Simulation summary

r2SCAN run on tetragonal ZnRh₉Cr₂ in P4/mmm finished: net moment = 0.0 μB/atom
HSE06 run on orthorhombic SnMnS₃ in Pnma finished: calculated band gap = 0.0 eV